Conduction electrons in WSiO5 (C2/c, #15) was studied in HSE06 + SOC, where its thermoelectric power (TEP) at 900 K with doping of 1e+18 per cubic centimetre equals -764 μV/K, its thermoelectric power (TEP) at 900 K with doping of 1e+19 per cubic centimetre equals -566 μV/K, its thermoelectric power (TEP) at 900 K with doping of 1e+20 per cubic centimetre equals -368 μV/K and its thermoelectric power (TEP) at 900 K with doping of 1e+21 per cubic centimetre equals -177 μV/K.
Conduction electrons in Y2CaS4 (Pnma, #62) was studied in HSE06 + SOC, where its thermoelectric power (TEP) at 900 K with doping of 1e+18 per cubic centimetre equals -562 μV/K, its thermoelectric power (TEP) at 900 K with doping of 1e+19 per cubic centimetre equals -364 μV/K and its thermoelectric power (TEP) at 900 K with doping of 1e+20 per cubic centimetre equals -177 μV/K.
Positive charge carriers (holes) in HgMgS2 (P3m1, #156) was studied in r²SCAN + SOC (remark: The undoped crystal's own electrons and holes change the coefficient by 10 μV/K or more up to 10¹⁸ per cm³ at 900 K, and the second set's often at heavier doping and lower temperature too. Those values hang on the gap, and on giving electrons and holes the same relaxation time. r2SCAN usually makes a gap too narrow. HSE06 gives these bands a gap of 1.72 eV), where its thermoelectric power (TEP) at 900 K with doping of 1e+18 per cubic centimetre equals 709 μV/K, its thermoelectric power (TEP) at 900 K with doping of 1e+19 per cubic centimetre equals 527 μV/K, its thermoelectric power (TEP) at 900 K with doping of 1e+20 per cubic centimetre equals 330 μV/K and its thermoelectric power (TEP) at 900 K with doping of 1e+21 per cubic centimetre equals 141 μV/K.
Conduction electrons in gallium orthoniobate (GaNbO4) (I-4, #82) was studied in HSE06 + SOC, where its thermoelectric power (TEP) at 900 K with doping of 1e+18 per cubic centimetre equals -739 μV/K, its thermoelectric power (TEP) at 900 K with doping of 1e+19 per cubic centimetre equals -541 μV/K, its thermoelectric power (TEP) at 900 K with doping of 1e+20 per cubic centimetre equals -346 μV/K and its thermoelectric power (TEP) at 900 K with doping of 1e+21 per cubic centimetre equals -169 μV/K.
Within r²SCAN + SOC, positive charge carriers (holes) in ZrBa4O6 (R-3c, #167) is found to have a thermoelectric power (TEP) at 900 K with doping of 1e+18 per cubic centimetre of 769 μV/K, a thermoelectric power (TEP) at 900 K with doping of 1e+19 per cubic centimetre of 571 μV/K, a thermoelectric power (TEP) at 900 K with doping of 1e+20 per cubic centimetre of 374 μV/K and a thermoelectric power (TEP) at 900 K with doping of 1e+21 per cubic centimetre of 192 μV/K.
Conduction electrons in Mo2Ag6O7ClF3 (P3m1, #156) was studied in HSE06 + SOC, where its thermoelectric power (TEP) at 900 K with doping of 1e+18 per cubic centimetre equals -640 μV/K, its thermoelectric power (TEP) at 900 K with doping of 1e+19 per cubic centimetre equals -442 μV/K, its thermoelectric power (TEP) at 900 K with doping of 1e+20 per cubic centimetre equals -250 μV/K and its thermoelectric power (TEP) at 900 K with doping of 1e+21 per cubic centimetre equals -89 μV/K.
Holes in CuAlTeSe (Cc) was studied in HSE06 + SOC, where its thermoelectric power (TEP) at 900 K with doping of 1e+18 per cubic centimetre equals 671 μV/K, its thermoelectric power (TEP) at 900 K with doping of 1e+19 per cubic centimetre equals 474 μV/K, its thermoelectric power (TEP) at 900 K with doping of 1e+20 per cubic centimetre equals 288 μV/K and its thermoelectric power (TEP) at 900 K with doping of 1e+21 per cubic centimetre equals 138 μV/K.
Within HSE06 + SOC, positive charge carriers (holes) in Ta6Ca4O19 (I23, #197) is found to have a thermoelectric power (TEP) at 900 K with doping of 1e+18 per cubic centimetre of 836 μV/K, a thermoelectric power (TEP) at 900 K with doping of 1e+19 per cubic centimetre of 638 μV/K, a thermoelectric power (TEP) at 900 K with doping of 1e+20 per cubic centimetre of 440 μV/K and a thermoelectric power (TEP) at 900 K with doping of 1e+21 per cubic centimetre of 242 μV/K.
Conduction electrons in TiGa4O8 (C2/m, #12) was studied in HSE06 + SOC, where its thermoelectric power (TEP) at 900 K with doping of 1e+18 per cubic centimetre equals -733 μV/K, its thermoelectric power (TEP) at 900 K with doping of 1e+19 per cubic centimetre equals -534 μV/K, its thermoelectric power (TEP) at 900 K with doping of 1e+20 per cubic centimetre equals -336 μV/K and its thermoelectric power (TEP) at 900 K with doping of 1e+21 per cubic centimetre equals -136 μV/K.
Electrons in Ca2MoO5 (C2) was studied in HSE06 + SOC (remark: The electrons are so heavy that they may hop rather than move in bands, which the calculation assumes), where its thermoelectric power (TEP) at 900 K with doping of 1e+18 per cubic centimetre equals -869 μV/K, its thermoelectric power (TEP) at 900 K with doping of 1e+19 per cubic centimetre equals -671 μV/K, its thermoelectric power (TEP) at 900 K with doping of 1e+20 per cubic centimetre equals -473 μV/K and its thermoelectric power (TEP) at 900 K with doping of 1e+21 per cubic centimetre equals -275 μV/K.
Within HSE06 + SOC, conduction electrons in dizinc stannate (Zn2SnO4) (Cmmm, #65) is found to have a thermoelectric power (TEP) at 900 K with doping of 1e+18 per cubic centimetre of -454 μV/K, a thermoelectric power (TEP) at 900 K with doping of 1e+19 per cubic centimetre of -260 μV/K and a thermoelectric power (TEP) at 900 K with doping of 1e+20 per cubic centimetre of -99 μV/K.
Holes in LiDyGe (P-62m) was studied in r²SCAN + SOC (remark: The undoped crystal's own electrons and holes change the coefficient by 10 μV/K or more up to 10²⁰ per cm³ at 300 K, up to 10²⁰ at 600 K and up to 10²¹ at 900 K, and the second set's often at heavier doping and lower temperature too. Those values, of which some even have their sign reversed, hang on the overlap, and on giving electrons and holes the same relaxation time. r2SCAN can close a real gap. In the DFT code and without spin-orbit coupling, HSE06 gives these bands no gap), where its thermoelectric power (TEP) at 900 K with doping of 1e+18 per cubic centimetre equals -27 μV/K, its thermoelectric power (TEP) at 900 K with doping of 1e+19 per cubic centimetre equals -25 μV/K, its thermoelectric power (TEP) at 900 K with doping of 1e+20 per cubic centimetre equals 3 μV/K and its thermoelectric power (TEP) at 900 K with doping of 1e+21 per cubic centimetre equals 94 μV/K.
Within HSE06 + SOC, conduction electrons in Ti2Sc2O7 (C2/m, #12) is found to have a thermoelectric power (TEP) at 900 K with doping of 1e+18 per cubic centimetre of -843 μV/K, a thermoelectric power (TEP) at 900 K with doping of 1e+19 per cubic centimetre of -644 μV/K, a thermoelectric power (TEP) at 900 K with doping of 1e+20 per cubic centimetre of -446 μV/K and a thermoelectric power (TEP) at 900 K with doping of 1e+21 per cubic centimetre of -249 μV/K.
Holes in Rb2SrP2O7 (C2/c) was studied in HSE06 + SOC (remark: The holes are so heavy that they may hop rather than move in bands, which the calculation assumes), where its thermoelectric power (TEP) at 900 K with doping of 1e+18 per cubic centimetre equals 824 μV/K, its thermoelectric power (TEP) at 900 K with doping of 1e+19 per cubic centimetre equals 625 μV/K, its thermoelectric power (TEP) at 900 K with doping of 1e+20 per cubic centimetre equals 427 μV/K and its thermoelectric power (TEP) at 900 K with doping of 1e+21 per cubic centimetre equals 228 μV/K.
Holes in In3GaP4 (P-43m) was studied in r²SCAN + SOC, where its thermoelectric power (TEP) at 900 K with doping of 1e+18 per cubic centimetre equals 694 μV/K, its thermoelectric power (TEP) at 900 K with doping of 1e+19 per cubic centimetre equals 498 μV/K, its thermoelectric power (TEP) at 900 K with doping of 1e+20 per cubic centimetre equals 303 μV/K and its thermoelectric power (TEP) at 900 K with doping of 1e+21 per cubic centimetre equals 128 μV/K.
Conduction electrons in LiSi2B (P4_2/nmc, #137) was studied in HSE06 + SOC, where its thermoelectric power (TEP) at 900 K with doping of 1e+18 per cubic centimetre equals -764 μV/K, its thermoelectric power (TEP) at 900 K with doping of 1e+19 per cubic centimetre equals -565 μV/K, its thermoelectric power (TEP) at 900 K with doping of 1e+20 per cubic centimetre equals -368 μV/K and its thermoelectric power (TEP) at 900 K with doping of 1e+21 per cubic centimetre equals -174 μV/K.
Within r²SCAN + SOC, electrons in Ba3SrBi2O9 (P-3m1) (remark: The undoped crystal's own electrons and holes change the coefficient by 10 μV/K or more up to 10¹⁹ per cm³ at 900 K, and the second set's often at heavier doping and lower temperature too. Those values hang on the gap, and on giving electrons and holes the same relaxation time. r2SCAN usually makes a gap too narrow) is found to have a thermoelectric power (TEP) at 900 K with doping of 1e+18 per cubic centimetre of -297 μV/K, a thermoelectric power (TEP) at 900 K with doping of 1e+19 per cubic centimetre of -262 μV/K and a thermoelectric power (TEP) at 900 K with doping of 1e+20 per cubic centimetre of -112 μV/K.
Within HSE06 + SOC, electrons in Al6C3N2 (R-3m) is found to have a thermoelectric power (TEP) at 900 K with doping of 1e+18 per cubic centimetre of -185 μV/K, a thermoelectric power (TEP) at 900 K with doping of 1e+19 per cubic centimetre of -211 μV/K, a thermoelectric power (TEP) at 900 K with doping of 1e+20 per cubic centimetre of -225 μV/K and a thermoelectric power (TEP) at 900 K with doping of 1e+21 per cubic centimetre of -62 μV/K.
Conduction electrons in MoY6O12 (R-3, #148) was studied in r²SCAN + SOC (remark: The electrons are so heavy that they may hop rather than move in bands, which the calculation assumes), where its thermoelectric power (TEP) at 900 K with doping of 1e+18 per cubic centimetre equals -805 μV/K, its thermoelectric power (TEP) at 900 K with doping of 1e+19 per cubic centimetre equals -607 μV/K, its thermoelectric power (TEP) at 900 K with doping of 1e+20 per cubic centimetre equals -408 μV/K and its thermoelectric power (TEP) at 900 K with doping of 1e+21 per cubic centimetre equals -208 μV/K.
Within r²SCAN + SOC, positive charge carriers (holes) in Zr2ZnNaF11 (C2/m, #12) is found to have a thermoelectric power (TEP) at 900 K with doping of 1e+18 per cubic centimetre of 806 μV/K, a thermoelectric power (TEP) at 900 K with doping of 1e+19 per cubic centimetre of 607 μV/K, a thermoelectric power (TEP) at 900 K with doping of 1e+20 per cubic centimetre of 409 μV/K and a thermoelectric power (TEP) at 900 K with doping of 1e+21 per cubic centimetre of 208 μV/K.
Within HSE06 + SOC, conduction electrons in SnBi2CaO6 (R3, #146) is found to have a thermoelectric power (TEP) at 900 K with doping of 1e+18 per cubic centimetre of -729 μV/K, a thermoelectric power (TEP) at 900 K with doping of 1e+19 per cubic centimetre of -531 μV/K, a thermoelectric power (TEP) at 900 K with doping of 1e+20 per cubic centimetre of -333 μV/K and a thermoelectric power (TEP) at 900 K with doping of 1e+21 per cubic centimetre of -143 μV/K.
Holes in Sc2MoO6 (P42/mnm) was studied in r²SCAN + SOC, where its thermoelectric power (TEP) at 900 K with doping of 1e+18 per cubic centimetre equals 729 μV/K, its thermoelectric power (TEP) at 900 K with doping of 1e+19 per cubic centimetre equals 530 μV/K, its thermoelectric power (TEP) at 900 K with doping of 1e+20 per cubic centimetre equals 334 μV/K and its thermoelectric power (TEP) at 900 K with doping of 1e+21 per cubic centimetre equals 149 μV/K.
Within HSE06 + SOC, conduction electrons in olivine-type Mg2GeS4 is found to have a thermoelectric power (TEP) at 900 K with doping of 1e+18 per cubic centimetre of -647 μV/K, a thermoelectric power (TEP) at 900 K with doping of 1e+19 per cubic centimetre of -450 μV/K, a thermoelectric power (TEP) at 900 K with doping of 1e+20 per cubic centimetre of -256 μV/K and a thermoelectric power (TEP) at 900 K with doping of 1e+21 per cubic centimetre of -88 μV/K.
Within HSE06 + SOC, positive charge carriers (holes) in CaBa2SeO6 (Fm-3m, #225) is found to have a thermoelectric power (TEP) at 900 K with doping of 1e+18 per cubic centimetre of 861 μV/K, a thermoelectric power (TEP) at 900 K with doping of 1e+19 per cubic centimetre of 663 μV/K, a thermoelectric power (TEP) at 900 K with doping of 1e+20 per cubic centimetre of 464 μV/K and a thermoelectric power (TEP) at 900 K with doping of 1e+21 per cubic centimetre of 266 μV/K.
Within r²SCAN + SOC, electrons in vacancy-ordered double perovskite Rb2SnBr6 (Fm-3m) is found to have a thermoelectric power (TEP) at 900 K with doping of 1e+18 per cubic centimetre of -504 μV/K, a thermoelectric power (TEP) at 900 K with doping of 1e+19 per cubic centimetre of -308 μV/K and a thermoelectric power (TEP) at 900 K with doping of 1e+20 per cubic centimetre of -134 μV/K.
Within r²SCAN + SOC, electrons in Ba2Bi2S5 (C2/m) (remark: The undoped crystal's own electrons and holes change the coefficient by 10 μV/K or more up to 10¹⁸ per cm³ at 900 K, and the second set's often at heavier doping and lower temperature too. Those values hang on the gap, and on giving electrons and holes the same relaxation time. r2SCAN usually makes a gap too narrow. HSE06 gives these bands a gap of 1.28 eV) is found to have a thermoelectric power (TEP) at 900 K with doping of 1e+18 per cubic centimetre of -552 μV/K, a thermoelectric power (TEP) at 900 K with doping of 1e+19 per cubic centimetre of -476 μV/K, a thermoelectric power (TEP) at 900 K with doping of 1e+20 per cubic centimetre of -286 μV/K and a thermoelectric power (TEP) at 900 K with doping of 1e+21 per cubic centimetre of -112 μV/K.
Within r²SCAN + SOC, electrons in Cd3Te2S (P3m1) (remark: The undoped crystal's own electrons and holes change the coefficient by 10 μV/K or more up to 10¹⁸ per cm³ at 600 K and up to 10¹⁹ at 900 K, and the second set's often at heavier doping and lower temperature too. Those values hang on the gap, and on giving electrons and holes the same relaxation time. r2SCAN usually makes a gap too narrow. HSE06 gives these bands a gap of 0.70 eV) is found to have a thermoelectric power (TEP) at 900 K with doping of 1e+18 per cubic centimetre of -167 μV/K, a thermoelectric power (TEP) at 900 K with doping of 1e+19 per cubic centimetre of -185 μV/K and a thermoelectric power (TEP) at 900 K with doping of 1e+20 per cubic centimetre of -77 μV/K.
Within HSE06 + SOC, electrons in Ca3SiN3F (C2/c) is found to have a thermoelectric power (TEP) at 900 K with doping of 1e+18 per cubic centimetre of -544 μV/K, a thermoelectric power (TEP) at 900 K with doping of 1e+19 per cubic centimetre of -347 μV/K, a thermoelectric power (TEP) at 900 K with doping of 1e+20 per cubic centimetre of -166 μV/K and a thermoelectric power (TEP) at 900 K with doping of 1e+21 per cubic centimetre of -67 μV/K.
Holes in BiTaO4 (I41/a) was studied in HSE06 + SOC, where its thermoelectric power (TEP) at 900 K with doping of 1e+18 per cubic centimetre equals 783 μV/K, its thermoelectric power (TEP) at 900 K with doping of 1e+19 per cubic centimetre equals 585 μV/K, its thermoelectric power (TEP) at 900 K with doping of 1e+20 per cubic centimetre equals 387 μV/K and its thermoelectric power (TEP) at 900 K with doping of 1e+21 per cubic centimetre equals 192 μV/K.
Conduction electrons in AuRbF6 (R-3, #148) was studied in r²SCAN + SOC (remark: The electrons are so heavy that they may hop rather than move in bands, which the calculation assumes), where its thermoelectric power (TEP) at 900 K with doping of 1e+18 per cubic centimetre equals -883 μV/K, its thermoelectric power (TEP) at 900 K with doping of 1e+19 per cubic centimetre equals -684 μV/K, its thermoelectric power (TEP) at 900 K with doping of 1e+20 per cubic centimetre equals -486 μV/K and its thermoelectric power (TEP) at 900 K with doping of 1e+21 per cubic centimetre equals -285 μV/K.
Within r²SCAN + SOC, positive charge carriers (holes) in PtRb3H5 (P4/mbm, #127) is found to have a thermoelectric power (TEP) at 900 K with doping of 1e+18 per cubic centimetre of 669 μV/K, a thermoelectric power (TEP) at 900 K with doping of 1e+19 per cubic centimetre of 471 μV/K, a thermoelectric power (TEP) at 900 K with doping of 1e+20 per cubic centimetre of 276 μV/K and a thermoelectric power (TEP) at 900 K with doping of 1e+21 per cubic centimetre of 108 μV/K.
Within r²SCAN + SOC, positive charge carriers (holes) in La2Sr2O5 (Cmce, #64) is found to have a thermoelectric power (TEP) at 900 K with doping of 1e+18 per cubic centimetre of 791 μV/K, a thermoelectric power (TEP) at 900 K with doping of 1e+19 per cubic centimetre of 593 μV/K, a thermoelectric power (TEP) at 900 K with doping of 1e+20 per cubic centimetre of 395 μV/K and a thermoelectric power (TEP) at 900 K with doping of 1e+21 per cubic centimetre of 202 μV/K.